Calculated properties

At the ωB97M-V/SMD//B3LYP-D4 level, the third transition state in the aqueous cleavage of the Ge-O bond of Ge(OH)3-OSiH3 (a cluster model of SiGe's oxide) by HF (no further explicit waters, etchant at 1 mol/L, associative path; at this point: Ge-O breaks) shows a bond order (Wiberg) of the Ge–O linkage to the departing fragment of 0.07, a charge of the central Ge in Knizia's intrinsic atomic orbital scheme of 1.84 e and an IAO charge q(O) of the leaving atom of -0.88 e.

At the ωB97M-V/SMD//B3LYP-D4 level, TS2 (aqueous Ge–O cleavage by HF2⁻, Ge(OH)3-OGe(OH)3 cluster model of GeO2) (1 further explicit water, etchant at 1 mol/L, associative path; at this point: H transfer) shows a bond order (Wiberg) of the Ge–O linkage to the departing fragment of 0.43, a charge of the central Ge in Knizia's intrinsic atomic orbital scheme of 1.77 e and an IAO charge q(O) of the leaving atom of -0.87 e.